Computed values

r2SCAN with a full core hole gives an O atom (neighbours Ga at 1.84 Å (which has 4 O), Ga at 1.87 Å (4 O), Zn at 2.06 Å (2 O); 3.32 Å from the defect) at an O vacancy (charge 0; the missing O was bonded to 2 Ga and 2 Zn; nearest metals Zn at 1.6 Å, Zn at 1.6 Å, Ga at 1.9 Å, Ga at 2.5 Å and Ga at 3.5 Å) in amorphous Ga-Zn mixed oxide with a molar Ga-to-Zn ratio of 2:1 (broadened by 1 eV, energy scale aligned to the experimental peak of ZnO) (remark: such values missed their lab check; a learned potential made the glass) a X-ray absorption onset E<sub>onset</sub> at the O K edge (0.25 Mb criterion) of 532.37 eV, a centroid energy of the O K-edge absorption spectrum between 528 and 548 eV of 538.57 eV, a position of the 1st of 3 absorption peaks at the O K edge of 533.8 eV, a position of the 2nd of 3 oxygen K-edge absorption peaks of 537.2 eV and an O K-edge absorption peak energy (3rd of 3 peaks) of 544.7 eV. DD-RSH-CAM gives Cu on Mg's site in MgZn7Se8 (F-43m) (an ordered alloy) (remark: a further charge may be stable; this method missed its lab check) a highest stable defect charge state of 0.00 e and a lowest stable charge state of -1 e. r²SCAN predicts that vanadium mononitride (Fm-3m, cubic) (tensile loading in the [110] direction, uniaxial stress state) (remark: in r2SCAN the structure is unstable, or nearly so, even before it's strained) has a transverse strain along [001] at 15% tensile strain of -3.1 %, a transverse strain along [001] at 17.5% tensile strain of -3.6 %, a transverse strain along [001] at 20% tensile strain of -4.1 %, a transverse strain along [001] at 22.5% tensile strain of -4.6 %, a transverse strain along [001] at 25% tensile strain of -5.1 % and a transverse strain along [001] at 27.5% tensile strain of -5.6 %. r²SCAN predicts that Sr<sub>Al</sub> in ordered AlSb<sub>0.125</sub>As<sub>0.875</sub> (F-43m, cubic) (ordered alloy, 16e site, 4 As neighbours at a mean 2.48 Å) has a number of singly occupied orbitals in the 0 charge state of 1 and a number of singly occupied orbitals in the -1 charge state of 0.0. rev-vdW-DF2 gives the band of the antisymmetric Ru-C stretch of CH2 bonded to C and Ru (mixed with the skeletal bend at C bonded to three C and Ru; torsion of CH3 bonded to C; 2 modes per cell) at the reacting site after the step Ru(dmbd)(CO)3 → Ru(dmbd)(CO)2* + CO* (dmbd = 2,3-dimethylbutadiene) on bare W(110) (1.1 nm² cell) (remark: the product may have lower forms) an average length of the stretching bonds of 2.224 Å. RPBE//r2SCAN+rVV10 predicts that the reaction Y* + 3 F* + 3 Sn(acac)2(g) → Y(acac)3(g) + 3 SnF(acac)(g) at the added Y atom (originally bonded to 6 F) on YF3(010) with one added YF3 unit (1.66 nm² cell) (remark: r2SCAN+rVV10 missed its lab check on which materials etch) has an overall reaction energy per atom removed of -0.41 eV. HSE predicts that Te<sub>O</sub> in beta-gallia (C2/m, monoclinic) (charge +1, spin 1/2, on the O site with 3 Ga at a mean 1.91 Å, about Cs symmetry, nucleus: Ga with 6 O at 1.94 to 2.10 Å, 4.37 Å from the atom with the most spin, mean of 2 alike) (remark: this charge is never the stable one) has a ⁶⁹Ga nuclear quadrupole coupling eQV_zz/h of 11.5 MHz, a nuclear quadrupole coupling asymmetry η of 0.30, a Voronoi spin population of the atom of 0.004 electrons, a s-orbital spin population in the atom's PAW sphere of 0.001 electrons, a p-orbital spin population in the atom's PAW sphere of 0.003 electrons and an integrated d spin density inside the atomic PAW sphere of 0.002 electrons. HSE predicts that the (Be<sub>Si</sub> + Mg<sub>Si</sub>) complex in 4H-silicon carbide (P6<sub>3</sub>mc, hexagonal) (both on k sites of Si, spin moment 0 μB in charge state -2 and 1 μB in charge state -3, metastable in charge state -3) (remark: the spin is unsure; the pair isn't bound at some charges; other motions may carry the capture; such barriers missed their lab check, and real ones can be far lower) has a Marcus barrier for hole capture in charge state -3 of 0.53 eV. GGA-PBEsol gives a lone Pt adatom on biaxially stretched single-layer WSe<sub>2</sub> (3% tensile strain) (remark: the same calculation in r2SCAN+rVV10 missed its lab check on barriers) a hopping diffusion barrier E<sub>hop</sub> along the lowest-barrier direction of 0.809 eV. GGA-PBEsol predicts that polar o-ZrO<sub>2</sub> with 6.25% of the cations replaced by Ba and 3.12% of the O sites left vacant as compensation (coherent with the (111) plane of the polar phase at -2% biaxial strain, in its own most stable orientation, one SQS supercell (Zr<sub>30</sub>Ba<sub>2</sub>O<sub>62</sub>)) (remark: not checked against measurements) has a relative energy with respect to the ferroelectric Pca2_1 film of 0.0 meV per formula unit. rev-vdW-DF2 on r2SCAN+rVV10 geometries gives the reaction Ge-Ge + HCl → Ge-Cl + H-Ge of one molecule with one Ge-Ge bond in amorphous GeSe (at one 2.47 Å bond picked as typical, with the attacked Ge bonded to 2 Se and 2 Ge, and the leaving Ge to 2 Se and 2 Ge at angles of 91°, 102° and 151° to the bond) (remark: not checked against measurements; a learned potential made the glass) a pre-reaction complex (PRC) formation energy from the free gas molecule and the empty glass host of -0.39 eV. r2SCAN + transition-state theory with a kT/h prefactor predicts that oxygen vacancy near the a-La<sub>2</sub>O<sub>3</sub>/a-SiO<sub>2</sub> interface (0.3 Å into the amorphous SiO2 from interface 1, total charge 0, reaction: the O vacancy + H2 → 2 H on its cations) (remark: one path at one site in one model; the H2 is bound to the site; not checked against measurements) has a log10(k<sub>reverse</sub> [s⁻¹]) at 125 °C, incl. ZPE of 1.2 and a log10(k<sub>reverse</sub> [s⁻¹]) at 400 °C, incl. ZPE of 6.2. r2SCAN ΔSCF on r2SCAN+rVV10 geometries gives a Zn atom (bonded to 3 O of the surface) of the adsorbed product of the step ZnEt* → Zn* + Et* (earlier: ZnEt2 dissociates at its bond to Et) on bare monoclinic-phase ZrO<sub>2</sub> (-111) substrate (coverage 0.75 × 10¹⁴ cm⁻²) (remark: its lab check passed, but had no case like this; its calibration, in a metal, may not carry over; the product may have lower forms; less sure, as electrons probably drifted into a level that the hole pulls down) a BE(Zn 2p3/2) relative to E<sub>vac</sub> of the surface prior to adsorption (single-line experimental calibration) of 1027.84 eV. rev-vdW-DF2 gives atomic Cl on the ferromagnetic Ni(111) surface (2.1 Cl atoms/nm², most stable site) a vertical offset of Cl above the highest atoms of the clean substrate of 1.78 Å, a shortest d(Cl–Ni) of 2.27 Å, a partial charge on Cl from Bader analysis of -0.44 e and a change in the slab's magnetic moment of 0.0 Bohr magnetons. RPBE//r2SCAN+rVV10 gives the reaction Hf* + F* + H(Me2amd)(g) → Hf(Me2amd)* + HF(g) (Me2amd = N,N'-dimethylacetamidinate) at a top Hf atom (originally bonded to 6 F; already out on the surface, 6.3 Å from its lattice site) on fluorinated m-HfO<sub>2</sub>(-111), F areal density 18.3 × 10¹⁴ cm⁻² (1.31 nm² cell of a rebuilt version of the surface) (remark: not checked against measurements; the surface has many rebuilt forms, and lower ones may exist; the surface is metastable, as it has a lower form) a reaction energy of the ligand's uptake of 1.42 eV. PBEsol on r2SCAN+rVV10 geometries predicts that a free-standing ZrO<sub>2</sub> slab (parent phase: polar orthorhombic Pca21, orientation: (111), cation layers: 6) (polar axis c, with 1 × (OH⁻ added on the positive face and H⁺ added on the negative face), doped with 1 Ti for Zr per 46 Å² cell, dopants in the outermost cation layer at the polarization's positive face) (remark: not checked against measurements; sensitive to the arrangement of H) has a change in vacuum-level offset upon doping (positive-polarization face minus negative-polarization face) of 0.10 eV.